Simulation summary

hydroxylated bixbyite Y2O3(111), with 3.1 bridging OH per nm², S atom (in C2H5S; bonded to C, and to 3 Y of the surface) of the adsorbed product of the step OH* + EtSH → SEt* + H2O, coverage 0.52 per nm²
functional: HSE06 ΔSCF on r²SCAN+rVV10 geometries
remark: not checked against measurements; the product may have lower forms
S 2p3/2 core-level shift (CLS) referenced to S bonded to H and C in gas-phase C2H5SH: -3.48 eV

bare Cu(111), reaction RuO4 → RuO4* (between the inhibitors) at a full inhibitor layer of butylamine (bound by BuNH2 → C4H10N* + ½ H2; 6.1 per nm²), 1.48 nm² cell
functional: r²SCAN+rVV10
remark: not checked against measurements; the top may be a constrained point on the way into the layer
TS energy relative to separated reactants: 0.40 eV

TaN in P-6m2, Co<sub>i</sub> migration
functional: r²SCAN
Bader charge of Co in the lowest-energy configuration: -0.44 e
μ(Co) in the lowest-energy state: 0.37 Bohr magnetons
relaxation volume in the lowest-energy state: 13.2 Å3
minimum Co-N distance in the ground state: 1.86 Å
minimum Co-Ta distance in the ground state: 2.33 Å

h-BN monolayer, free-standing, with a 21.8° tilt grain boundary of 5- and 7-membered rings with like-atom N-N bonds, and one In atom
functional: r²SCAN+rVV10
remark: not checked against measurements; from below, a trap on the path costs more to leave
top-to-bottom penetration barrier (E<sub>b</sub>) from the as-landed adsorbed state: 4.08 eV
through-sheet diffusion barrier from below, starting at the landing site: 3.82 eV

zinc blende SiC, C<sub>i</sub> center, 3C polytype, charge +1, spin 1/2, about D2 symmetry, nucleus: C with 1 C at 1.31 Å and 2 Si at 1.83 Å, part of the defect and with the most spin, mean of 2 alike
functional: HSE
principal ¹³C hyperfine coupling constant of smallest magnitude: -17.1 MHz
A(¹³C) principal value (second largest in magnitude): -26.4 MHz
largest-magnitude principal value of the ¹³C hyperfine tensor: 96.9 MHz
core-polarization contribution to the ¹³C isotropic hyperfine coupling constant: -40.9 MHz

alpha-quartz SiO<sub>2</sub> in P3<sub>2</sub>21, C<sub>Si</sub>-Cu<sub>i</sub> pair, charge +2, spin 1/2, about C1 symmetry, nucleus: Cu with 3 O at 1.80 to 2.14 Å and 1 Si at 2.61 Å, part of the defect and with the most spin
functional: DD-PBE0 on HSE06 geometries
remark: transition-metal guests' couplings missed their lab check; the orbital term is left out, and may be large
axial hyperfine parameter b of copper-63 (A∥ = a<sub>iso</sub> + 2b): 306 MHz

HfSiO4 in I41/amd, vacancy of Si, charge +1, spin 3/2, about Cs symmetry
functional: r²SCAN on HSE06 geometries
remark: this charge is never the stable one; a lower, rearranged state exists; the state is in doubt; the ground state is unsure
sum of Hf atomic spin populations: -0.03 electrons
sum of O atomic spin populations: 3.04 electrons
sum of Si atomic spin populations: -0.01 electrons

ZrSiO<sub>4</sub> in I4<sub>1</sub>/amd, Sn<sub>Zr</sub> center
functional: r²SCAN with HSE06 band edges
remark: the host's gap may be too narrow
(0/2-) thermodynamic transition level above the valence band edge: 5.05 eV
(0/2-) thermodynamic transition level below the conduction band edge: 1.40 eV

beta-Si<sub>3</sub>N<sub>4</sub>, Pt<sub>Si</sub> center, charge -1, spin 1/2, about C1 symmetry, nucleus: N with 2 Si at 1.66 to 1.67 Å and 1 Pt at 1.97 Å, 1.97 Å from the atom with the most spin
functional: PBEsol on HSE06 geometries
isotropic hyperfine parameter A<sub>iso</sub> of ¹⁴N: 3.77 MHz
nitrogen-14 anisotropic hyperfine parameter (A∥ − a)/2: 3.24 MHz
¹⁴N quadrupole coupling constant e²qQ/h: -1.78 MHz
Voronoi atomic spin population ρ: 0.066 electrons

L12 Al<sub>3</sub>Sc in Pm-3m, Cd<sub>Sc</sub> center
functional: r²SCAN
remark: not checked against measurements
Ω<sub>rel</sub>: 5.4 Å3
rate of change of formation energy with (001) in-plane biaxial tensile strain: -51 meV/%
strain coefficient of the formation energy for uniaxial stress along [100], tension positive: -21 meV/%

H–O bond scission of OH* to H* + O* over the Al/Ni termination of NiAl(110)
functional: rev-vdW-DF2
remark: this method missed its lab check
activation barrier relative to the adsorbed reactant: 0.88 eV

amorphous TiO<sub>2</sub> with 4.1×10¹⁴ OH/cm², tricarbonyl(trimethylenemethane)ruthenium adsorbed on a full inhibitor layer of trimethoxy(propyl)silane (bound by Si(nPr)(OMe)3 + H* → SiC5H13O2* + CH4O; 2.0 per nm²), less one molecule per cell,, 1.46 nm² cell
functional: transition-state theory on r²SCAN+rVV10
remark: not checked against measurements; one patch of a glass that a learned potential made; with estimated vibrations
Arrhenius activation energy of molecular desorption at 250 °C: 0.70 eV
log10 of the pre-exponential factor for molecular desorption in s⁻¹ at 250 °C: 17.6
log10 of the molecular desorption rate constant in s⁻¹ at 150 °C: 9.2
log10 of the molecular desorption rate constant in s⁻¹ at 250 °C: 10.8
log10 of the molecular desorption rate constant in s⁻¹ at 350 °C: 11.9

reaction CHC* → CH* + C* on Co/Si-terminated CoSi(100) precovered with 12.8 Si per nm², 1.17 nm² cell
functional: RPBE//rev-vdW-DF2
remark: not checked against measurements; the surface itself rearranges; the products may have a lower form, or attract
energy change of the surface reaction, each species adsorbed on its own: 0.32 eV

gas-phase dissociative ionization e⁻ + (CF3)2C=CH2 → CF3CCH2⁺ + CF3 + 2 e⁻, parent molecule: hexafluoroisobutene
functional: PBE0-D3(BJ)//ωB97X-D3(BJ)
thermochemical threshold E<sub>th</sub>(0 K): 13.61 eV

Nb in Im-3m, Pt<sub>Nb</sub> center
functional: r²SCAN
point-defect relaxation volume from a 216-site supercell calculation: -4.7 Å3
minimum interatomic distance between the defect atom and Nb: 2.86 Å
net atomic charge of the Pt defect atom from Bader analysis: -1.88 e

As<sub>2</sub>Se<sub>3</sub> in C2/m, Ta<sub>i</sub> center
functional: HSE
remark: a lower state may be missing; a further charge may be stable; this method missed its lab check
lowest stable defect charge state: -1 e

otherwise saturated H/Si(110) surface, reaction SiCl3* + H* → SiCl2* + HCl(g) (elimination from an adsorbed fragment; the group's Cl leaves with the other site's H, and its Si atom bonds to that site) at two bonded surface atoms (Si-SiCl3 and Si-H), 1.25 nm² cell
functional: transition-state theory on r²SCAN+rVV10
remark: not checked against measurements
log10 of the barrier-crossing rate constant (k in s⁻¹) at 400 °C: -8.2
log10 of the barrier-crossing rate constant (k in s⁻¹) at 600 °C: -3.2
log10 of the barrier-crossing rate constant (k in s⁻¹) at 800 °C: 0.0
log10 of the barrier-crossing rate constant (k in s⁻¹) at 1000 °C: 2.1

bare TiN(100), surface Ti atom (bonded to 5 N, and to N of the adsorbate; 0.1 Å above the adsorbate-free surface's top heavy atom) beside intact adsorbed pyridine, coverage 0.86 per nm²
functional: RPBE ΔSCF on r²SCAN+rVV10 geometries
remark: its lab check passed, but had no case like this
Ti 2p3/2 core-level shift with respect to the substrate line: 0.32 eV

the reaction cyclo[C(CH3)CH2CH2CH2CH]* → cyclo[C(CH3)CH2CH2CHCH]* + H* on Ir(111)
functional: harmonic transition-state theory on r²SCAN+rVV10//rev-vdW-DF2
remark: the same calculation in rev-vdW-DF2 missed its lab check on barriers
log10(k<sub>f</sub>/s⁻¹) at 200 °C: 9.8
log10(k<sub>f</sub>/s⁻¹) at 300 °C: 10.4
log10(k<sub>f</sub>/s⁻¹) at 400 °C: 10.9
300 °C reverse rate constant per site at unit coverages, log10(k/s⁻¹): 5.3
log10 of the reactive sticking coefficient at 300 °C: 0.0

hydroxyl-covered monoclinic ZrO<sub>2</sub>(001) with a bridging OH density of 7.5 × 10¹⁴ cm⁻², adsorbed product of the step O-H* + HfCl4 → O-HfCl3* + HCl, coverage 0.93 per nm²
functional: r²SCAN on r²SCAN+rVV10 geometries
remark: the product may have lower forms
adsorption-induced vacuum level shift ΔE<sub>vac</sub> (relative to the surface without adsorbate): 1.12 eV

Rh<sub>2</sub>Si in Pnma
functional: GGA-PBEsol
remark: not checked against measurements
electron-phonon coupling strength λ: 0.433
transport e-ph coupling strength in the a direction, λ<sub>tr</sub>,a: 0.431
λ<sub>tr</sub> (∥ b): 0.435
transport EPC constant λ<sub>tr</sub> (c axis): 0.428
Allen-Dynes logarithmic average phonon frequency: 18.2 meV

TiCl<sub>4</sub> adsorbed on AlN(10-10) whose surface Al and N atoms each bind a single F and a single H, respectively, coverage 1.08 per nm², intact
functional: RPBE-D3//r²SCAN+rVV10
remark: not checked against measurements
adsorption energy (negative if bound): -0.56 eV

NH<sub>2</sub> adsorbed at the bare (111) facet of Cu<sub>2</sub>O, coverage 0.81 per nm², intact
functional: r²SCAN+rVV10
remark: distant slab atoms move, so it may depend on the cell's size; the surface is metastable, as it has a lower form
adsorbate net charge from Bader analysis: -0.39 e
vacuum level shift upon adsorption: -0.28 eV
adsorbate magnetic moment, Hirshfeld spin analysis, magnitude: 0.16 Bohr magnetons

a-InGaZnO (In:Ga:Zn = 1:2:1), Ga atom (neighbours O at 1.87, 1.91 and 1.92 Å; nearest metal Zn at 2.99 Å; 1.64 Å from the defect) with the most spin in its sphere at an O vacancy (charge +1; the missing O was bonded to 2 Ga and 1 Zn; nearest metals Ga at 1.6 Å, Zn at 2.6 Å, Ga at 2.7 Å, Ga at 2.9 Å and Ga at 3.1 Å)
functional: HSE06 on r²SCAN geometries
remark: a learned potential made the glass; this form is never the stable one in HSE06
s-like net spin within the atom's PAW radius: 0.166 electrons
p-orbital spin population in the atom's PAW sphere: 0.117 electrons
d component of the site-projected spin magnetisation (PAW sphere): 0.009 electrons